Simulation summary

| compound | symmetry | system | method | remark | surface energy [J/m2] |
|---|---|---|---|---|---|
| TiFe2Co5(100) slab | #139 | 9.6 Å thick | optPBE-vdW | doubtful: it includes the strain energy of another functional's geometry | 2.3 |
| Ti2MoNi(110) slab | #123 | 8.7 Å thick | r²SCAN | - | 2.3 |
| W2B3(100) slab | #44 | 7.6 Å thick | N12 | doubtful: it includes the strain energy of another functional's geometry | 3.9 |
| Fe6Co5Ni(10-10) slab | #164 | 6.9 Å thick | HSE | doubtful: it includes the strain energy of another functional's geometry | 2.8 |
| V5Cu(010) slab | #65 | 18.0 Å thick | vdW-DF-cx | - | 3.4 |
| MgRuCoGe(110) slab | #216 | 10.4 Å thick | SevenNet-l3i5 (machine-learned potential) | - | 1.4 |
| YNbSi(100) slab | #129 | 7.9 Å thick | MACE-MPA-0 (machine-learned potential) | - | 1.6 |
| CuBi3O6(110) slab | #10 | 9.5 Å thick | r2SCAN+D4 | - | 0.6 |
| Ga2GeTe | I-42d | (110) surface, 16.8 Å film | GGA-PBEsol | - | 0.6 |
| CaCuAs | P-6m2 | (11-20) surface, 6.1 Å film | GGA-PBEsol | - | 1.1 |
| gamma′-trinickel aluminide(311) slab | - | 5.3 Å thick | LDA | doubtful: it includes the strain energy of another functional's geometry | 2.9 |
| Pb4SnSe4Te(11-20) slab | #166 | 6.5 Å thick | PET-MAD-S 1.6 (machine-learned potential) | - | 0.5 |
| InGaTe3(100) slab | #5 | 6.4 Å thick | r²SCAN | - | 0.2 |
| MgIn2Ga(110) slab | #119 | 4.4 Å thick | optB88-vdW | doubtful: it includes the strain energy of another functional's geometry | 0.6 |
| In2GaPSb2(100) slab | #119 | 6.6 Å thick | HSE | doubtful: it includes the strain energy of another functional's geometry | 0.5 |
| Pd3Cu2(001) slab | #123 | 9.0 Å thick | r²SCAN | - | 1.7 |
| WCo(10-10) slab | #166 | 6.2 Å thick | MACE-MPA-0 (machine-learned potential) | - | 2.4 |
| MgAg2GeTe4(100) slab | #121 | 15.8 Å thick | GGA-PBEsol | - | 0.4 |
| Ti4Co5Cu(101) slab | #123 | 8.7 Å thick | GGA-PBEsol | - | 2.7 |
| MnPd8(110) slab | #139 | 11.6 Å thick | WC | doubtful: it includes the strain energy of another functional's geometry | 1.9 |
| ScCuIn | P-62m | (10-10) surface, 6.3 Å film | r²SCAN | - | 1.6 |
| Pt4Pd4Bi | I4/mmm | (100) surface, 4.2 Å film | rev-vdW-DF2 | doubtful: it includes the strain energy of another functional's geometry | 2.0 |
| C54-titanium disilicide(110) slab | - | 4.1 Å thick | HSE | doubtful: it includes the strain energy of another functional's geometry | 2.1 |
| CaNi2SiAs(100) slab | #107 | 7.9 Å thick | HSE | doubtful: it includes the strain energy of another functional's geometry | 1.2 |
| Ti2Pd2Sn(10-11) slab | #166 | 11.1 Å thick | GGA-PBEsol | - | 1.8 |
| Fe7Ir | I4/mmm | (100) surface, 6.0 Å film | MACE-MPA-0 (machine-learned potential) | - | 2.3 |
| BaCa2Au2 | Cmc21 | (110) surface, 8.3 Å film | GGA-PBEsol | - | 0.7 |
| Li2SrSe2(11-20) slab | #164 | 10.7 Å thick | GGA-PBEsol | - | 0.6 |
| Y2ZrP3(100) slab | #139 | 9.7 Å thick | HSE | doubtful: it includes the strain energy of another functional's geometry | 1.5 |
| InSbTe2(10-10) slab | #166 | 7.7 Å thick | HSE | doubtful: it includes the strain energy of another functional's geometry | 0.2 |
| CsTlCu2Cl4(100) slab | #23 | 18.4 Å thick | GGA-PBEsol | - | 0.1 |
| Li2BaSiTe4(100) slab | #121 | 7.5 Å thick | r2SCAN+SOC | doubtful: it includes the strain energy of another functional's geometry | 0.3 |